{"formula": "V_Si with 3 H atoms added, near the interface of Si3N4 on Si(001)", "case": "d_int = 3.8 Å (in Si, from interface #1)", "xc": "HISS", "remark": "one site in one model; not checked against measurements", "binding energy against dissociation into 3 free H atoms (positive = bound), with charge +1 conserved [eV]": 9.50}
{"formula": "Si–Si bond-breaking reaction of HF2⁻ with SiH3-SiH3, a cluster model for silicon, in water", "case": "2 additional H2O treated explicitly, etchant at 1 mol dm⁻³, associative route as a second alternative to the lowest found", "xc": "LC-ωPBE-D3(BJ)/SMD//B3LYP-D4", "remark": "this method missed its lab check", "overall free-energy barrier ΔG‡ (25 °C, largest climb from the reactants or any earlier minimum) [kJ/mol]": 117.3}
{"formula": "WBr5(g) + 5/2 BH3(g) = W(s) + 5/2 BHBr2(g) + 5/2 H2(g)", "xc": "ωB97M(2) with measured sublimation enthalpies", "remark": "the same calculation in ωB97M-V missed its lab check", "ΔH_rxn(298 K) [eV]": -3.00}
{"formula": "the reactant complex of the gas-phase oxidative addition IrCl3 + N2H4 → Ir(NH2)2Cl3", "case": "triplet", "xc": "ωB97X-D3(BJ)", "S − S(separated reactants) at 298 K and 1 bar [J/(mol K)]": -167.2, "overall charge on the first reactant's atoms by Hirshfeld (stockholder) partitioning [e]": -0.35, "net spin population (α − β) on the first reactant moiety": 1.94}
{"formula": "gas-phase protolysis of the niobium complex Nb(N(CH3)2)5 by HCl to give Nb(N(CH3)2)4Cl + HN(CH3)2", "xc": "PBE0-D3(BJ)//ωB97X-D3(BJ)", "remark": "the same calculation in ωB97M-V missed its lab check on transition metals' reaction enthalpies", "heat of reaction ΔH at 298 K [kJ/mol]": -105.3}
{"formula": "monoclinic HfO2", "case": "carbon–yttrium defect pair (C_O–Y_Hf), charge 0, spin 1/2, on the O site with 3 Hf at a mean 2.08 Å, about C1 symmetry, nucleus: O with 3 Hf at 2.04 to 2.13 Å, 2.71 Å from the atom with the most spin", "xc": "DFT-HSE06", "isotropic hyperfine interaction with the oxygen-17 nucleus [MHz]": -9.46, "A_dip(¹⁷O) (A∥ = A_iso + 2A_dip) [MHz]": -4.30, "spin-up minus spin-down electron count in the atom's Voronoi cell [electrons]": 0.033, "s-orbital spin population in the atom's PAW sphere [electrons]": 0.001, "l = 1 component of the spin population in the atom's PAW sphere [electrons]": 0.020}
{"formula": "bare hexagonal La2O3(0001)", "case": "ordered monolayer of the carboxylic acid C7H6O2 (R-COOH → RCOO* + H*, R = phenyl, H* on a surface anion), 3.74 molecules per nm², 2 per cell", "xc": "BEEF-vdW on rev-vdW-DF2 geometries", "remark": "not checked against measurements; includes a rearrangement of the surface", "SAM formation energy per molecule vs the unfunctionalized surface and gas-phase precursor (negative if exothermic) [eV]": -1.84}
{"formula": "amorphous Ga2O3", "case": "72 Ga atoms, defect-free, quenched sample 7", "xc": "DFT-r2SCAN", "remark": "not checked against measurements; a learned potential made the glass", "initial-state Ga 1s XPS shift (std. dev. over atoms) [eV]": 0.27, "minimum initial-state Ga 1s binding energy shift relative to the mean [eV]": -0.61, "ΔBE_max(Ga 1s) (initial-state approximation, referenced to the site average) [eV]": 0.65}
{"formula": "cubic diamond (C)", "case": "substitutional Mn impurity, charge +1, spin 1, about C3v symmetry, nucleus: C with 4 C at 1.54 to 1.55 Å, 2.97 Å from the atom with the most spin, mean of 12 alike", "xc": "r2SCAN on HSE06 geometries", "remark": "in a test radical the isotropic part was over 25% off the all-electron value", "isotropic ¹³C hyperfine coupling constant [MHz]": -1.20, "dipolar ¹³C hyperfine coupling constant T (A∥ = a_iso + 2T) [MHz]": 0.83}
{"formula": "ZrHfO4", "sg": "P-1, #2", "case": "cerium atom occupying a hafnium lattice site (Ce_Hf), ordered structure, atoms exchanged with the bulk elements", "xc": "rev-vdW-DF2 with HSE06 band edges", "remark": "not checked against measurements", "defect formation energy E^f for a mid-gap Fermi level [eV]": 1.09, "stable charge state q at midgap EF [e]": 0.00}
{"formula": "clean (110) surface of InP", "case": "reaction Sb(CH3)3(g) → Sb(CH3)2* + CH3* (dissociative adsorption; Sb(CH3)2 goes to the P atom and CH3 to the In atom) at two top atoms that face each other across a trough (bare In and bare P), in-plane supercell area of 1.47 nm²", "xc": "r2SCAN+rVV10", "remark": "not checked against measurements", "reactant adsorption energy (negative if bound) [eV]": -1.11, "product energy relative to the isolated reactants [eV]": -0.68}
{"formula": "an extra La atom in amorphous In2O3", "case": "charge +3, mean over cells' lowest sites", "xc": "DFT-r2SCAN", "remark": "this method missed its lab check; a learned potential made the glass", "distance between La and the closest atom [Å]": 2.30}